| Crystal | System | Functional | Remark | Result |
|---|---|---|---|---|
| TaHCp2 adsorbed on N-terminated ε-TaN(10-11) | - | rev-vdW-DF2 | a pose with a barely broken bond is lower; some starts fell apart, so it may be short-lived | C-H bond length within the adsorbate 1.15 Å; Ta-H bond length within the adsorbate 1.92 Å |
| Co(CH3C(CH2)CH3)Cl adsorbed on Al/Co-terminated CoAl(110) | - | rev-vdW-DF2 | - | C-H bond length within the adsorbate 1.15 Å; longest C-C bond length within the adsorbate 1.51 Å; Co-Cl bond length within the adsorbate 2.16 Å |
| adsorbed SiH2OC(CF3)(CHC(CF3)(O)) on Ru(0001) | - | rev-vdW-DF2 | - | C-H bond length within the adsorbate 1.15 Å; O-Si bond length within the adsorbate 1.69 Å; longest Si-H bond length within the adsorbate 1.80 Å; longest C-F bond length within the adsorbate 1.39 Å |
| C2H6 adsorbed on Si-terminated tetragonal MoSi2(112) | - | rev-vdW-DF2 | - | C-H bond length within the adsorbate 1.10 Å; C-C bond length within the adsorbate 1.53 Å |
| CH4 on Rh(111) with 7.9 preadsorbed CH3 per nm² | 1.01 nm² of surface per periodic cell | rev-vdW-DF2 | the search may have missed a lower arrangement of the layer | C-H bond length within the adsorbate 1.10 Å |
| SiCl3CH3 adsorbed on Si-terminated C49-TiSi2(021) (axes a < c < b) | - | rev-vdW-DF2 | - | C-H bond length within the adsorbate 1.10 Å; C-Si bond length within the adsorbate 1.85 Å; longest Si-Cl bond length within the adsorbate 2.06 Å |
| Mo2N(001) slab (β phase, Mo/N termination) with Mo(C6H6)2(NH3) adsorbed | - | rev-vdW-DF2 | - | C-H bond length within the adsorbate 1.15 Å; longest C-C bond length within the adsorbate 1.50 Å; Mo-N bond length within the adsorbate 2.31 Å |
| SiBr3CH3 on Si-terminated TaSi2(10-12) | - | rev-vdW-DF2 | - | C-H bond length within the adsorbate 1.10 Å; C-Si bond length within the adsorbate 1.85 Å; Si-Br bond length within the adsorbate 2.23 Å |